GGA-PBEsol run on Li2TaVS6 [R3] finished: V/N = 17.6 Å³ per atom
GGA-PBEsol run on orthorhombic ordered Zr0.5Ti0.5Si2 [Amm2], -0.5% axial strain in the [010] direction finished: V/N = 15.3 Å³ per atom
GGA-PBE run on CuBaGaF6 [P312] finished: calculated bandgap = 0.52 eV
SevenNet-l3i5+D3(BJ) (machine-learned potential) run on rhombohedral ordered Cd0.2Zn0.8Te [R3m] finished: V/N = 29.5 Å³ per atom
DFT-LDA run on trigonal Hg6S5Se [P3m1] finished: calculated bandgap = 0.00 eV
GGA-PBE run on orthorhombic Hf-Co-Pb compound Hf3Co4Pb4 [Immm] finished: formation energy = 0.21 eV atom⁻¹
GGA-PBEsol run on NaVPO5 [C2/c], spins ferromagnetic finished: formation energy = -2.40 eV atom⁻¹
GGA-PBEsol run on rhombohedral bismuth iron aluminum oxide Bi2FeAlO6 [R3], shear strain of +2.25% between the [1-100] and [0001] directions finished: net magnetization = 0.50 μB/atom
PET-MAD-S 1.6 (machine-learned potential) run on orthorhombic ordered Ga0.75Al0.25P0.75Sb0.25 [Amm2] finished: V/N = 22.4 Å³ per atom
PBE+D3 run on monoclinic Si2CGe [Pm], under 4.5 GPa pressure finished: electronic density of states near the Fermi level (within about 0.2 eV) = 0.073 states/eV per atom
PBE+D3(BJ) run on W3VS7Se [P3m1] finished: net magnetization = 0.06 μB/atom
SevenNet-0 (machine-learned potential) run on rhombohedral HfSi3O8 [R3m] finished: formation energy = -2.93 eV atom⁻¹
PET-OMAD-S (machine-learned potential) run on hexagonal copper tin arsenide CuSn4As3 [P-6m2] finished: elastic stiffness constant C11 = 60.29 GPa, elastic stiffness constant C12 = 105.1 GPa, elastic stiffness constant C13 = 34.09 GPa, elastic stiffness constant C33 = 93.01 GPa, elastic stiffness constant C44 = 8.52 GPa
r²SCAN run on cubic Pd-Au compound PdAu [Pm-3m], cell parameters taken from PdCu finished: elastic stiffness constant C44 = 221.3 GPa, isotropic Poisson ratio (VRH) = 0.415
PET-OMAD-S+D3(BJ) (machine-learned potential) run on monoclinic ordered Hf0.5Zr0.5Cl4 [P2] finished: bulk modulus = 14 GPa
GGA-PBEsol run on BaSnZr2O6 [P4/mmm], at 4 GPa finished: relative change in volume ΔV/V0 = -2.262 %
PBE+D3 run on rutile MgF2 [P42/mnm], (001) in-plane biaxial strain of -2.4% finished: calculated bandgap = 6.82 eV; vs lab value: unstrained MgF2 (P42/mnm): optical gap = 11.8 eV (single crystal)
rev-vdW-DF2 run on rhombohedral PbSiCSn [R3m], under 3 GPa pressure finished: calculated bandgap = 0.00 eV
PBE+U run on rhombohedral barium cobalt manganese oxide Ba3CoMnO6 [R-3c] finished: largest single-site spin moment (m_max) = 4.190 Bohr magnetons
GGA-PBE run on Al3P2As [P3m1], +0.5% uniaxial strain along [0001] finished: static dielectric constant ε0 = 10.9
PBE+U run on Gd3Cu8Pb4 [P63mc] finished: net magnetization = 1.46 μB/atom
DFT-LDA run on Mg2SiGeO6 [R3], +1.5% biaxial strain in the (0001) plane finished: calculated lowest direct band-gap energy E_dir = 4.621 eV
GGA-PBE run on rhombohedral magnesium tin nitride MgSnN2 [R3m], under 2.5 GPa pressure finished: cell parameter a = 3.416 Å, c = 16.83 Å, calculated density = 5.011 g/cc, average nearest-neighbor distance ⟨dNN⟩ = 2.052 Å, shortest Sn–neighbor distance in the first coordination shell = 2.003 Å, maximum distance from Sn to its first-shell neighbors = 2.148 Å
r²SCAN run on monoclinic potassium iron oxide K4FeO3 [C2/m] finished: net magnetization = 0.50 μB/atom